DFT results

compound	case	functional	remark	²⁵Mg quadrupolar coupling constant CQ [MHz]	Voronoi spin population of the atom [electrons]
MgO	B_Mg–N_O, charge -1, spin 1/2, about Cs symmetry, nucleus: Mg with 5 O at 2.02 to 2.15 Å, 1 N at 2.09 Å and 1 B at 2.38 Å, 2.38 Å from the atom with the most spin	DD-PBE0 on HSE06 geometries	this charge is never the stable one	-7.54	0.009